Relaxed structures from a DFT study of the reaction O-Hf(C5H5)(NMe2)2* + H2O → O-Hf(C5H5)(NMe2)(OH)* + HNMe2 (co-reactant's ligand exchange; following O-H* + HfCp(NMe2)3 → O-Hf(C5H5)(NMe2)2* + HNMe2; the grafted Hf is bonded to one O and one OH of the surface) on amorphous HfO2 with 6.7 OH per nm²

They can include metastable forms and reference structures, such as a clean host or a free molecule. Learned potentials proposed many of the starting structures, and made any amorphous part.

A slab (C9H32Hf29N2O64), relaxed in r2SCAN+rVV10 with the first 49 atoms held:
136
Lattice="11.0452 0 0 -0.3012 10.8186 0 0 0 30" pbc="T T F"
H 3.936 6.808 6
O 4.147 7.473 6.655
H 0.503 1.544 7.021
H 2.618 3.776 7.005
O 1.034 0.885 7.479
O 1.971 3.436 7.627
H 6.892 8.544 7.691
O 1.544 9.102 7.87
O 9.528 8.735 8.066
Hf 3.057 7.979 8.209
H 4.377 10.627 8.22
O 2.018 6.307 8.3
O 4.565 9.685 8.312
O 6.901 8.257 8.61
Hf -0.088 9.996 8.559
O 10.165 4.413 8.75
Hf 2.333 1.742 8.914
O 4.261 1.958 8.916
Hf 1.026 4.792 8.981
H 6.879 6.044 8.958
O 9.872 0.572 9.287
O 6.962 5.309 9.578
O 7.571 2.533 9.751
Hf 8.725 8.243 9.782
O 1.72 0.124 9.932
Hf 5.617 9.168 10.042
O 1.548 3.061 10.13
Hf 8.717 4.309 10.109
O 3.958 7.954 10.117
Hf 5.618 2.347 10.356
O 9.403 6.454 10.389
O 10.53 9.066 10.431
O 5.564 0.263 10.567
Hf 8.797 1.012 10.78
O 7.66 9.826 10.836
O 0.983 5.385 10.872
O 5.046 4.194 10.951
O 6.887 7.56 10.973
O 9.74 2.813 11.216
Hf 6.206 5.764 11.69
O 1.466 8.172 11.661
Hf 0.733 10.249 11.7
Hf -0.152 6.857 11.828
Hf 0.517 3.438 11.92
O 7.726 4.499 11.956
O 4.279 2.079 12.061
O 6.846 1.814 12.203
Hf 3.387 7.977 12.179
O 5.192 9.052 12.168
O 9.973 0.173 12.254
O 1 1.485 12.342
O 4.182 6.121 12.341
Hf 5.172 0.303 12.633
O 10.273 5.037 12.572
O 2.791 10.18 12.553
Hf 4.035 3.982 12.795
O 9.401 8.122 12.789
Hf 7.376 8.661 12.77
O 2.08 3.942 13.146
O 6.782 6.858 13.513
O 6.711 10.449 13.484
Hf 7.487 3.151 13.597
O 5.79 4.277 13.606
O 0.453 9.917 13.724
O 0.407 6.864 13.878
Hf 10.784 1.068 13.977
O -0.07 3.152 14.186
O 8.861 1.743 14.253
O 3.032 8.122 14.257
O 4.453 0.109 14.526
Hf 10.207 5.144 14.549
Hf 10.153 8.625 14.728
Hf 2.256 10.095 14.746
O 8.275 4.699 14.827
H 5.811 4.89 14.921
O 7.92 8.76 14.913
O 3.21 5.232 15.036
Hf 7.9 0.162 15.132
O 1.556 1.228 15.076
O 6.556 1.89 15.058
O 3.875 2.845 15.09
Hf 1.851 3.323 15.117
Hf 1.897 6.804 15.337
O 9.615 10.535 15.384
Hf 7.438 6.707 15.504
O 9.486 6.85 15.499
O 0.733 5.037 15.793
O 0.97 8.62 15.845
O 5.874 5.319 15.852
Hf 4.902 1.398 16.03
H 5.186 7.82 16.49
O 3.103 10.73 16.703
O 6.207 10.75 16.679
Hf 4.165 4.716 16.807
O 6.09 7.788 16.829
H 6.051 9.811 16.893
O 2.37 3.557 17.197
O 2.865 6.505 17.164
H 2.759 0.078 17.397
H 9.772 5.259 17.418
O 5.022 2.872 17.509
H 1.671 4.108 17.572
H 8.235 4.388 17.606
H 9.97 7.493 17.683
N 8.101 6.483 17.835
H 8.572 8.56 17.882
C 8.832 5.218 17.984
H 2.956 6.95 18.007
H 5.775 2.92 18.164
C 9.004 7.6 18.187
H 4.304 9.375 18.436
O 4.876 5.591 18.453
Hf 6.223 6.824 18.947
H 6.862 10.016 18.914
H 9.095 4.998 19.023
O 7.077 2.915 19.162
H 9.21 7.657 19.265
C 4.903 9.017 19.264
C 6.256 9.356 19.516
H 7.087 3.846 19.556
H 6.869 2.328 19.894
C 4.475 8.148 20.294
N 6.837 5.355 20.408
H 3.494 7.704 20.393
H 4.965 4.409 20.572
H 8.749 6.194 20.743
C 6.663 8.687 20.688
H 7.642 8.734 21.143
C 5.815 4.678 21.199
C 5.563 7.937 21.167
C 7.978 5.624 21.266
H 8.448 4.693 21.62
H 6.217 3.759 21.657
H 5.446 5.291 22.037
H 5.556 7.325 22.054
H 7.697 6.199 22.165

A slab (C9H32Hf29N2O64), relaxed in r2SCAN+rVV10 with the first 49 atoms held:
136
Lattice="11.0452 0 0 -0.3012 10.8186 0 0 0 30" pbc="T T F"
H 3.936 6.808 6
O 4.147 7.473 6.655
H 0.503 1.544 7.021
H 2.618 3.776 7.005
O 1.034 0.885 7.479
O 1.971 3.436 7.627
H 6.892 8.544 7.691
O 1.544 9.102 7.87
O 9.528 8.735 8.066
Hf 3.057 7.979 8.209
H 4.377 10.627 8.22
O 2.018 6.307 8.3
O 4.565 9.685 8.312
O 6.901 8.257 8.61
Hf -0.088 9.996 8.559
O 10.165 4.413 8.75
Hf 2.333 1.742 8.914
O 4.261 1.958 8.916
Hf 1.026 4.792 8.981
H 6.879 6.044 8.958
O 9.872 0.572 9.287
O 6.962 5.309 9.578
O 7.571 2.533 9.751
Hf 8.725 8.243 9.782
O 1.72 0.124 9.932
Hf 5.617 9.168 10.042
O 1.548 3.061 10.13
Hf 8.717 4.309 10.109
O 3.958 7.954 10.117
Hf 5.618 2.347 10.356
O 9.403 6.454 10.389
O 10.53 9.066 10.431
O 5.564 0.263 10.567
Hf 8.797 1.012 10.78
O 7.66 9.826 10.836
O 0.983 5.385 10.872
O 5.046 4.194 10.951
O 6.887 7.56 10.973
O 9.74 2.813 11.216
Hf 6.206 5.764 11.69
O 1.466 8.172 11.661
Hf 0.733 10.249 11.7
Hf -0.152 6.857 11.828
Hf 0.517 3.438 11.92
O 7.726 4.499 11.956
O 4.279 2.079 12.061
O 6.846 1.814 12.203
Hf 3.387 7.977 12.179
O 5.192 9.052 12.168
O 9.975 0.171 12.254
O 0.997 1.484 12.342
O 4.176 6.118 12.335
Hf 5.168 0.301 12.63
O 10.28 5.036 12.579
O 2.795 10.178 12.551
Hf 4.031 3.991 12.782
O 9.401 8.117 12.789
Hf 7.371 8.655 12.774
O 2.082 3.908 13.15
O 6.769 6.855 13.504
O 6.702 10.446 13.49
Hf 7.49 3.147 13.601
O 5.785 4.263 13.599
O 0.455 9.917 13.726
O 0.412 6.866 13.879
Hf 10.787 1.068 13.978
O 8.861 1.735 14.242
O -0.069 3.153 14.204
O 3.039 8.124 14.255
O 4.44 0.137 14.525
Hf 10.209 5.149 14.557
Hf 10.152 8.619 14.728
Hf 2.254 10.094 14.747
O 8.279 4.695 14.822
H 5.814 4.876 14.894
O 7.924 8.757 14.909
O 3.202 5.22 15.006
Hf 7.907 0.152 15.132
O 1.568 1.232 15.075
O 6.571 1.897 15.095
Hf 1.857 3.322 15.128
O 3.895 2.864 15.167
Hf 1.907 6.808 15.336
O 9.621 10.533 15.386
Hf 7.429 6.703 15.522
O 9.488 6.853 15.509
O 0.738 5.049 15.8
O 5.879 5.287 15.836
O 0.978 8.617 15.847
Hf 4.921 1.362 16.056
H 5.154 7.789 16.474
O 3.109 10.693 16.699
O 6.212 10.705 16.67
Hf 4.179 4.678 16.766
O 6.06 7.781 16.809
H 6.057 9.757 16.864
O 2.947 6.5 17.131
O 2.323 3.614 17.238
H 9.774 5.284 17.423
H 2.491 10.798 17.429
H 1.628 4.241 17.482
O 4.926 2.773 17.585
H 8.291 4.33 17.664
N 8.02 6.418 17.755
H 9.81 7.579 17.798
H 8.318 8.522 17.941
C 8.832 5.222 17.986
H 3.062 6.932 17.98
C 8.8 7.579 18.226
H 4.081 9.146 18.311
H 4.721 2.76 18.546
O 4.897 5.457 18.469
H 9.087 5.115 19.045
Hf 6.193 6.773 19.004
H 6.53 9.982 18.983
H 6.65 3.829 19.245
C 4.632 8.836 19.189
H 8.92 7.568 19.323
C 5.935 9.27 19.533
H 3.005 3.315 19.647
H 4.226 4.226 19.779
O 3.89 3.343 20.028
C 7.01 4.09 20.239
H 3.243 7.428 20.225
C 4.192 7.945 20.192
H 8.02 3.666 20.349
N 7.004 5.532 20.453
C 6.3 8.636 20.74
H 6.37 3.585 20.976
C 5.224 7.807 21.143
H 7.228 8.786 21.27
H 8.606 5.404 21.822
C 7.574 5.784 21.759
H 7.603 6.843 22
H 5.197 7.177 22.017
H 7.006 5.27 22.552

A slab (C9H32Hf29N2O64), relaxed in r2SCAN+rVV10 with the first 49 atoms held:
136
Lattice="11.0452 0 0 -0.3012 10.8186 0 0 0 30" pbc="T T F"
H 3.936 6.808 6
O 4.147 7.473 6.655
H 0.503 1.544 7.021
H 2.618 3.776 7.005
O 1.034 0.885 7.479
O 1.971 3.436 7.627
H 6.892 8.544 7.691
O 1.544 9.102 7.87
O 9.528 8.735 8.066
Hf 3.057 7.979 8.209
H 4.377 10.627 8.22
O 2.018 6.307 8.3
O 4.565 9.685 8.312
O 6.901 8.257 8.61
Hf -0.088 9.996 8.559
O 10.165 4.413 8.75
Hf 2.333 1.742 8.914
O 4.261 1.958 8.916
Hf 1.026 4.792 8.981
H 6.879 6.044 8.958
O 9.872 0.572 9.287
O 6.962 5.309 9.578
O 7.571 2.533 9.751
Hf 8.725 8.243 9.782
O 1.72 0.124 9.932
Hf 5.617 9.168 10.042
O 1.548 3.061 10.13
Hf 8.717 4.309 10.109
O 3.958 7.954 10.117
Hf 5.618 2.347 10.356
O 9.403 6.454 10.389
O 10.53 9.066 10.431
O 5.564 0.263 10.567
Hf 8.797 1.012 10.78
O 7.66 9.826 10.836
O 0.983 5.385 10.872
O 5.046 4.194 10.951
O 6.887 7.56 10.973
O 9.74 2.813 11.216
Hf 6.206 5.764 11.69
O 1.466 8.172 11.661
Hf 0.733 10.249 11.7
Hf -0.152 6.857 11.828
Hf 0.517 3.438 11.92
O 7.726 4.499 11.956
O 4.279 2.079 12.061
O 6.846 1.814 12.203
Hf 3.387 7.977 12.179
O 5.192 9.052 12.168
O 9.977 0.171 12.243
O 0.995 1.485 12.338
O 4.177 6.117 12.332
Hf 5.203 0.306 12.64
O 10.277 5.034 12.576
O 2.788 10.168 12.551
Hf 4.024 3.995 12.766
O 9.393 8.118 12.796
Hf 7.366 8.67 12.788
O 2.08 3.899 13.157
O 6.779 6.856 13.515
O 6.708 10.45 13.533
Hf 7.472 3.139 13.598
O 5.772 4.266 13.595
O 0.448 9.904 13.717
O 0.404 6.861 13.881
Hf 10.78 1.062 13.967
O 8.854 1.735 14.235
O -0.081 3.149 14.211
O 3.029 8.111 14.256
O 4.418 0.131 14.513
Hf 10.199 5.144 14.554
Hf 10.147 8.607 14.729
Hf 2.239 10.082 14.733
O 8.283 4.644 14.86
H 5.795 4.894 14.889
O 7.92 8.755 14.943
O 6.514 1.882 15.043
O 3.188 5.217 15.013
O 1.559 1.229 15.064
Hf 1.84 3.324 15.14
Hf 7.929 0.169 15.212
O 3.878 2.871 15.228
Hf 1.895 6.801 15.343
O 9.638 10.519 15.358
Hf 7.415 6.716 15.531
O 9.472 6.836 15.514
O 0.72 5.041 15.807
O 5.859 5.309 15.827
O 0.965 8.608 15.847
Hf 4.888 1.337 16.038
H 8.762 2.451 16.506
H 5.138 7.76 16.485
O 3.076 10.686 16.694
O 6.131 10.679 16.669
Hf 4.165 4.676 16.771
O 6.044 7.784 16.822
H 5.972 9.728 16.841
O 8.548 1.643 16.999
O 2.938 6.496 17.139
O 2.349 3.573 17.231
H 9.531 4.965 17.402
H 2.431 10.817 17.396
H 7.766 1.873 17.516
O 5.072 2.804 17.559
H 1.667 4.13 17.625
H 7.912 4.286 17.716
N 7.994 6.377 17.782
H 9.917 7.3 17.81
C 8.615 5.072 18.003
H 3.031 6.918 17.996
H 8.555 8.417 17.988
C 8.922 7.419 18.255
H 4.136 9.216 18.351
H 5.345 2.887 18.476
O 4.907 5.465 18.458
H 6.635 9.991 18.919
Hf 6.166 6.775 19.003
H 8.888 4.922 19.053
C 4.712 8.911 19.215
H 9.052 7.386 19.349
C 6.034 9.318 19.51
H 5.649 3.885 20.016
H 7.376 3.423 20.139
C 4.285 8.042 20.248
H 3.324 7.553 20.32
C 6.583 4.08 20.545
N 6.909 5.486 20.463
C 6.42 8.701 20.72
C 5.342 7.907 21.174
H 7.366 8.839 21.221
H 8.823 5.231 21.349
C 7.887 5.8 21.482
H 8.155 6.856 21.475
H 6.435 3.771 21.59
H 5.334 7.291 22.058
H 7.516 5.554 22.49

A slab (C9H32Hf29N2O64), relaxed in r2SCAN+rVV10 with the first 49 atoms held:
136
Lattice="11.0452 0 0 -0.3012 10.8186 0 0 0 30" pbc="T T F"
H 3.936 6.808 6
O 4.146 7.474 6.655
H 0.503 1.544 7.021
H 2.618 3.776 7.006
O 1.034 0.885 7.479
O 1.971 3.436 7.627
H 6.892 8.544 7.691
O 1.544 9.102 7.87
O 9.528 8.735 8.066
Hf 3.057 7.979 8.209
H 4.377 10.627 8.22
O 2.018 6.307 8.3
O 4.565 9.685 8.312
O 6.901 8.256 8.61
Hf -0.088 9.996 8.558
O 10.165 4.413 8.75
Hf 2.333 1.742 8.914
O 4.261 1.958 8.916
Hf 1.026 4.792 8.981
H 6.879 6.044 8.958
O 9.872 0.572 9.287
O 6.962 5.309 9.578
O 7.57 2.533 9.751
Hf 8.725 8.243 9.782
O 1.72 0.124 9.932
Hf 5.617 9.168 10.042
O 1.548 3.061 10.13
Hf 8.717 4.309 10.109
O 3.958 7.954 10.117
Hf 5.618 2.347 10.356
O 9.403 6.454 10.39
O 10.53 9.066 10.431
O 5.564 0.263 10.567
Hf 8.797 1.012 10.78
O 7.66 9.826 10.836
O 0.983 5.385 10.872
O 5.046 4.194 10.951
O 6.887 7.56 10.973
O 9.74 2.813 11.216
Hf 6.206 5.764 11.69
O 1.466 8.172 11.661
Hf 0.732 10.249 11.7
Hf -0.152 6.857 11.828
Hf 0.517 3.438 11.92
O 7.726 4.499 11.956
O 4.279 2.08 12.061
O 6.846 1.814 12.203
Hf 3.387 7.977 12.179
O 5.192 9.052 12.168
O 9.991 0.162 12.233
O 1.002 1.488 12.341
O 4.178 6.118 12.334
Hf 5.191 0.303 12.637
O 10.279 5.034 12.576
O 2.794 10.167 12.55
Hf 4.024 3.994 12.766
O 9.395 8.119 12.794
Hf 7.366 8.673 12.788
O 2.08 3.899 13.16
O 6.778 6.856 13.515
O 6.695 10.449 13.533
Hf 7.48 3.137 13.6
O 5.77 4.251 13.601
O 0.453 9.911 13.722
O 0.406 6.865 13.881
Hf 10.782 1.063 13.959
O 8.852 1.712 14.19
O -0.083 3.148 14.216
O 3.034 8.12 14.259
O 4.405 0.187 14.506
Hf 10.202 5.144 14.554
Hf 10.152 8.609 14.73
Hf 2.248 10.093 14.736
O 8.282 4.652 14.852
H 5.794 4.877 14.904
O 7.934 8.761 14.934
O 3.191 5.218 15.019
O 1.546 1.231 15.084
O 6.567 1.904 15.112
Hf 1.847 3.324 15.145
Hf 7.928 0.165 15.207
O 3.877 2.864 15.26
Hf 1.899 6.804 15.343
O 9.65 10.53 15.389
Hf 7.417 6.705 15.524
O 9.474 6.838 15.512
O 0.721 5.046 15.806
O 5.861 5.298 15.836
O 0.967 8.611 15.85
Hf 4.919 1.337 16.07
H 5.139 7.713 16.482
O 6.106 10.626 16.613
H 8.449 2.447 16.739
O 3.094 10.675 16.694
Hf 4.159 4.675 16.788
O 6.049 7.778 16.802
H 5.957 9.669 16.773
O 8.638 1.545 17.04
H 9.6 1.466 17.064
O 2.927 6.502 17.144
O 2.323 3.595 17.238
H 9.483 4.871 17.377
H 2.468 10.775 17.416
O 5.026 2.814 17.583
H 1.647 4.184 17.595
H 7.839 4.254 17.71
N 8.005 6.341 17.775
H 9.961 7.189 17.806
C 8.576 5.012 17.988
H 3.025 6.929 17.997
H 8.644 8.356 17.993
C 8.973 7.344 18.254
H 5.513 2.9 18.407
H 4.2 9.242 18.365
O 4.907 5.495 18.457
H 6.719 9.995 18.851
H 8.853 4.851 19.035
Hf 6.191 6.776 19.007
C 4.793 8.945 19.22
H 9.099 7.299 19.347
C 6.13 9.334 19.469
H 5.602 3.899 20.019
H 7.315 3.395 20.159
C 4.381 8.1 20.277
H 3.415 7.625 20.382
N 6.903 5.473 20.465
C 6.537 4.074 20.552
C 6.54 8.731 20.678
H 7.502 8.86 21.15
C 5.462 7.962 21.175
H 8.805 5.171 21.359
C 7.884 5.767 21.486
H 8.18 6.816 21.474
H 6.373 3.779 21.6
H 5.469 7.362 22.07
H 7.503 5.536 22.494

A slab (C9H30Hf29N2O63), relaxed in r2SCAN+rVV10 with the first 49 atoms held:
133
Lattice="11.0452 0 0 -0.3012 10.8186 0 0 0 30" pbc="T T F"
H 3.936 6.808 6
O 4.146 7.474 6.655
H 0.503 1.544 7.021
H 2.618 3.776 7.006
O 1.034 0.885 7.479
O 1.971 3.436 7.627
H 6.892 8.544 7.691
O 1.544 9.102 7.87
O 9.528 8.735 8.066
Hf 3.057 7.979 8.209
H 4.377 10.627 8.22
O 2.018 6.307 8.3
O 4.565 9.685 8.312
O 6.901 8.256 8.61
Hf -0.088 9.996 8.558
O 10.165 4.413 8.75
Hf 2.333 1.742 8.914
O 4.261 1.958 8.916
Hf 1.026 4.792 8.981
H 6.879 6.044 8.958
O 9.872 0.572 9.287
O 6.962 5.309 9.578
O 7.57 2.533 9.751
Hf 8.725 8.243 9.782
O 1.72 0.124 9.932
Hf 5.617 9.168 10.042
O 1.548 3.061 10.13
Hf 8.717 4.309 10.109
O 3.958 7.954 10.117
Hf 5.618 2.347 10.356
O 9.403 6.454 10.39
O 10.53 9.066 10.431
O 5.564 0.263 10.567
Hf 8.797 1.012 10.78
O 7.66 9.826 10.836
O 0.983 5.385 10.872
O 5.046 4.194 10.951
O 6.887 7.56 10.973
O 9.74 2.813 11.216
Hf 6.206 5.764 11.69
O 1.466 8.172 11.661
Hf 0.732 10.249 11.7
Hf -0.152 6.857 11.828
Hf 0.517 3.438 11.92
O 7.726 4.499 11.956
O 4.279 2.08 12.061
O 6.846 1.814 12.203
Hf 3.387 7.977 12.179
O 5.192 9.052 12.168
O 9.971 0.171 12.256
O 0.993 1.483 12.339
O 4.174 6.117 12.331
Hf 5.172 0.303 12.632
O 10.281 5.036 12.578
O 2.796 10.179 12.556
Hf 4.025 3.998 12.765
O 9.401 8.115 12.788
Hf 7.372 8.653 12.773
O 2.084 3.895 13.155
O 6.771 6.85 13.503
O 6.704 10.444 13.488
Hf 7.482 3.146 13.605
O 5.769 4.248 13.602
O 0.454 9.915 13.724
O 0.408 6.866 13.881
Hf 10.788 1.069 13.98
O 8.859 1.736 14.248
O -0.073 3.154 14.208
O 3.034 8.119 14.254
O 4.445 0.14 14.529
Hf 10.205 5.149 14.557
Hf 10.153 8.617 14.729
Hf 2.253 10.095 14.747
O 8.27 4.698 14.815
H 5.783 4.898 14.895
O 7.924 8.755 14.906
O 3.19 5.212 15.015
Hf 7.908 0.149 15.13
O 1.566 1.228 15.072
O 6.563 1.88 15.082
Hf 1.85 3.332 15.145
O 3.884 2.857 15.246
Hf 1.903 6.804 15.343
O 9.621 10.531 15.385
Hf 7.429 6.7 15.522
O 9.487 6.851 15.519
O 0.728 5.049 15.805
O 5.85 5.321 15.825
O 0.976 8.62 15.846
Hf 4.922 1.354 16.067
H 5.202 7.817 16.523
O 3.115 10.69 16.706
O 6.232 10.721 16.692
Hf 4.165 4.688 16.791
O 6.113 7.792 16.844
H 6.096 9.777 16.912
O 2.932 6.507 17.143
O 2.343 3.587 17.232
H 9.551 4.87 17.368
H 2.491 10.806 17.429
O 5.045 2.829 17.573
H 1.659 4.146 17.617
H 7.927 4.178 17.574
N 8.009 6.275 17.748
H 9.949 7.159 17.83
C 8.609 4.953 17.933
H 3.037 6.938 17.993
H 8.611 8.299 18.017
C 8.95 7.285 18.263
H 5.572 2.932 18.371
H 4.224 9.24 18.395
O 4.913 5.497 18.458
H 8.84 4.761 18.986
Hf 6.224 6.751 19.006
H 6.741 9.976 18.956
C 4.803 8.918 19.251
H 9.064 7.219 19.358
C 6.136 9.297 19.536
H 5.612 3.873 20
H 7.322 3.351 20.116
C 4.371 8.046 20.277
N 6.934 5.429 20.448
H 3.403 7.569 20.351
C 6.555 4.034 20.524
C 6.523 8.659 20.735
C 5.434 7.88 21.191
H 7.475 8.776 21.229
H 8.837 5.109 21.334
C 7.919 5.705 21.47
H 8.219 6.753 21.471
H 6.398 3.728 21.57
H 5.424 7.255 22.069
H 7.538 5.465 22.476

A slab (C7H25Hf29NO64), relaxed in r2SCAN+rVV10 with the first 49 atoms held:
126
Lattice="11.0452 0 0 -0.3012 10.8186 0 0 0 30" pbc="T T F"
H 3.936 6.808 6
O 4.147 7.473 6.655
H 0.503 1.544 7.021
H 2.618 3.776 7.005
O 1.034 0.885 7.479
O 1.971 3.436 7.627
H 6.892 8.544 7.691
O 1.544 9.102 7.87
O 9.528 8.735 8.066
Hf 3.057 7.979 8.209
H 4.377 10.627 8.22
O 2.018 6.307 8.3
O 4.565 9.685 8.312
O 6.901 8.257 8.61
Hf -0.088 9.996 8.559
O 10.165 4.413 8.75
Hf 2.333 1.742 8.914
O 4.261 1.958 8.916
Hf 1.026 4.792 8.981
H 6.879 6.044 8.958
O 9.872 0.572 9.287
O 6.962 5.309 9.578
O 7.571 2.533 9.751
Hf 8.725 8.243 9.782
O 1.72 0.124 9.932
Hf 5.617 9.168 10.042
O 1.548 3.061 10.13
Hf 8.717 4.309 10.109
O 3.958 7.954 10.117
Hf 5.618 2.347 10.356
O 9.403 6.454 10.389
O 10.53 9.066 10.431
O 5.564 0.263 10.567
Hf 8.797 1.012 10.78
O 7.66 9.826 10.836
O 0.983 5.385 10.872
O 5.046 4.194 10.951
O 6.887 7.56 10.973
O 9.74 2.813 11.216
Hf 6.206 5.764 11.69
O 1.466 8.172 11.661
Hf 0.733 10.249 11.7
Hf -0.152 6.857 11.828
Hf 0.517 3.438 11.92
O 7.726 4.499 11.956
O 4.279 2.079 12.061
O 6.846 1.814 12.203
Hf 3.387 7.977 12.179
O 5.192 9.052 12.168
O 9.967 0.168 12.257
O 0.989 1.48 12.338
O 4.175 6.116 12.331
Hf 5.166 0.302 12.635
O 10.281 5.035 12.576
O 2.798 10.178 12.556
Hf 4.023 4 12.761
O 9.402 8.112 12.791
Hf 7.377 8.665 12.764
O 2.085 3.883 13.155
O 6.768 6.855 13.492
O 6.702 10.446 13.489
Hf 7.479 3.14 13.61
O 5.767 4.241 13.602
O 0.454 9.912 13.724
O 0.411 6.861 13.881
Hf 10.786 1.066 13.98
O -0.073 3.151 14.208
O 8.857 1.733 14.253
O 3.036 8.114 14.253
O 4.442 0.147 14.534
Hf 10.207 5.148 14.557
Hf 10.157 8.612 14.737
O 8.271 4.7 14.826
Hf 2.252 10.094 14.752
H 5.773 4.891 14.899
O 7.922 8.752 14.896
O 3.182 5.2 15.014
Hf 7.904 0.144 15.137
O 1.566 1.224 15.073
O 6.561 1.874 15.088
Hf 1.849 3.33 15.15
O 3.882 2.851 15.276
Hf 1.905 6.8 15.342
O 9.619 10.526 15.384
Hf 7.422 6.711 15.481
O 9.493 6.846 15.527
O 0.721 5.045 15.813
O 5.841 5.322 15.823
O 0.981 8.62 15.844
Hf 4.926 1.346 16.085
H 5.12 7.732 16.477
O 3.119 10.679 16.714
O 6.227 10.703 16.698
Hf 4.165 4.671 16.799
O 6.034 7.775 16.786
H 6.074 9.757 16.901
O 2.948 6.513 17.132
O 2.335 3.586 17.24
H 2.495 10.784 17.438
O 5.052 2.823 17.593
H 1.653 4.147 17.625
O 7.93 6.525 17.586
H 8.709 6.02 17.83
H 3.044 6.93 17.99
H 5.599 2.966 18.371
O 4.887 5.476 18.477
H 4.396 9.315 18.592
Hf 6.294 6.701 18.876
H 6.985 9.851 19.042
C 5.004 8.887 19.377
C 6.374 9.168 19.613
N 7.328 5.288 19.993
H 9.152 6.345 19.961
C 4.585 7.941 20.341
H 5.672 4.066 20.382
H 9.305 4.626 20.365
H 3.598 7.51 20.428
C 8.665 5.516 20.485
H 7.249 3.269 20.62
C 6.696 4.217 20.728
C 6.794 8.395 20.715
H 7.788 8.375 21.137
C 5.691 7.626 21.16
H 8.679 5.769 21.561
H 6.649 4.422 21.813
H 5.7 6.917 21.974

A slab (C7H25Hf29NO64), relaxed in r2SCAN+rVV10 with the first 49 atoms held:
126
Lattice="11.0452 0 0 -0.3012 10.8186 0 0 0 30" pbc="T T F"
H 3.936 6.808 6
O 4.147 7.473 6.655
H 0.503 1.544 7.021
H 2.618 3.776 7.005
O 1.034 0.885 7.479
O 1.971 3.436 7.627
H 6.892 8.544 7.691
O 1.544 9.102 7.87
O 9.528 8.735 8.066
Hf 3.057 7.979 8.209
H 4.377 10.627 8.22
O 2.018 6.307 8.3
O 4.565 9.685 8.312
O 6.901 8.257 8.61
Hf -0.088 9.996 8.559
O 10.165 4.413 8.75
Hf 2.333 1.742 8.914
O 4.261 1.958 8.916
Hf 1.026 4.792 8.981
H 6.879 6.044 8.958
O 9.872 0.572 9.287
O 6.962 5.309 9.578
O 7.571 2.533 9.751
Hf 8.725 8.243 9.782
O 1.72 0.124 9.932
Hf 5.617 9.168 10.042
O 1.548 3.061 10.13
Hf 8.717 4.309 10.109
O 3.958 7.954 10.117
Hf 5.618 2.347 10.356
O 9.403 6.454 10.389
O 10.53 9.066 10.431
O 5.564 0.263 10.567
Hf 8.797 1.012 10.78
O 7.66 9.826 10.836
O 0.983 5.385 10.872
O 5.046 4.194 10.951
O 6.887 7.56 10.973
O 9.74 2.813 11.216
Hf 6.206 5.764 11.69
O 1.466 8.172 11.661
Hf 0.733 10.249 11.7
Hf -0.152 6.857 11.828
Hf 0.517 3.438 11.92
O 7.726 4.499 11.956
O 4.279 2.079 12.061
O 6.846 1.814 12.203
Hf 3.387 7.977 12.179
O 5.192 9.052 12.168
O 9.969 0.17 12.256
O 0.992 1.482 12.34
O 4.176 6.117 12.333
Hf 5.166 0.301 12.633
O 10.282 5.036 12.579
O 2.797 10.179 12.554
Hf 4.024 3.996 12.767
O 9.402 8.111 12.792
Hf 7.377 8.666 12.763
O 2.083 3.897 13.155
O 6.766 6.858 13.491
O 6.703 10.448 13.487
Hf 7.483 3.142 13.606
O 5.774 4.247 13.595
O 0.454 9.913 13.725
O 0.408 6.864 13.885
Hf 10.788 1.068 13.982
O -0.07 3.154 14.21
O 8.86 1.735 14.252
O 3.034 8.115 14.253
O 4.446 0.135 14.532
Hf 10.209 5.15 14.56
Hf 10.156 8.612 14.738
O 8.273 4.703 14.823
Hf 2.252 10.092 14.751
H 5.777 4.886 14.894
O 7.922 8.754 14.894
O 3.186 5.211 15.022
Hf 7.905 0.147 15.134
O 1.567 1.226 15.075
O 6.564 1.88 15.088
Hf 1.855 3.332 15.148
O 3.887 2.851 15.235
Hf 1.905 6.801 15.346
O 9.619 10.528 15.385
Hf 7.417 6.712 15.477
O 9.49 6.848 15.538
O 0.723 5.047 15.817
O 5.849 5.313 15.818
O 0.982 8.623 15.846
Hf 4.921 1.353 16.068
H 5.103 7.732 16.454
O 3.115 10.686 16.712
O 6.222 10.703 16.688
Hf 4.175 4.689 16.811
O 6.014 7.784 16.771
H 6.063 9.752 16.87
O 2.94 6.514 17.146
O 2.343 3.589 17.234
H 2.483 10.81 17.427
O 5.017 2.813 17.589
H 1.656 4.154 17.605
O 7.901 6.533 17.581
H 8.756 6.201 17.862
H 3.042 6.95 17.994
H 5.482 2.931 18.421
H 7.361 4.191 18.436
O 4.947 5.484 18.451
H 4.387 9.32 18.487
Hf 6.299 6.782 18.903
H 6.945 9.898 19.043
C 4.962 8.916 19.309
H 8.749 3.973 19.507
C 7.673 4.212 19.483
C 6.317 9.221 19.602
H 7.161 3.383 20.007
N 7.384 5.489 20.112
H 3.521 7.549 20.323
C 4.506 7.991 20.272
C 6.695 8.472 20.736
C 5.577 7.697 21.143
H 7.67 8.48 21.199
H 8.937 5.216 21.517
C 7.862 5.455 21.473
H 7.721 6.408 21.977
H 5.545 7.006 21.97
H 7.347 4.683 22.067
